With rev-vdW-DF2, we obtain for alpha-SnSe (sheared by +1.2% between the [100] and [010] axes) an energy at which optical absorption first reaches 10 per micrometre of 1.268 eV, a reflectance at 589 nm of 53.05 %, a RI at 589 nm of 4.929, an optical constant k at λ = 589 nm of 2.615, a RI at 193 nm of 0.914 and an optical constant k at λ = 193 nm of 1.841. Experimentally, unstrained SnSe (orthorhombic distorted rock salt, Pnma) has a refractive index of 3.9 (300 K).
With r²SCAN, we obtain for orthorhombic intermetallic AgAu4AlSn2 [Pmm2] a formation energy from the elements of -0.01 eV per atom.
With DFT-LDA, we obtain for rhombohedral intermetallic In2CoNiSn2 [R3m] (+1.6% isotropic strain within the (11-20) plane) a DOS within ~0.2 eV of EF of 0.613 states/eV per atom, a strain-induced change in total energy of 4.985 meV atom⁻¹ and a mean in-plane stress (negative in compression) of 2.473 GPa.
With HSE, we obtain for orthorhombic intermetallic MnFe3PtPd [Pmm2] a total magnetic moment per atom of 2.32 μB/atom.
Calculations on orthorhombic magnesium cadmium zinc sulfide Mg2Cd2ZnS5 [Imm2] with PET-OMat-S (machine-learned potential) yield a V/N of 23.7 A^3/atom.
With r2SCAN+rVV10, we obtain for Cu6GaSb [Pmm2] (+6.75% shear strain between [001] and [100]) a DOS within ~0.2 eV of EF of 0.259 states/eV per atom.
Calculations on tetragonal tungsten cobalt nickel germanide WCoNi2Ge2 [P4mm] (constrained to the WPdNi2Ge2 lattice) with GGA-PBEsol yield a DOS within ~0.2 eV of EF of 1.188 states/eV per atom, a spin polarisation in the vicinity of the Fermi level of -36.99 % and a largest local spin magnetic moment μ_spin of 1.115 Bohr magnetons.
With HSE, we obtain for hexagonal V4C2InSn [P-6m2] (constrained to the V4C2SnGe lattice) a computed VBM–CBM gap of 0.00 eV.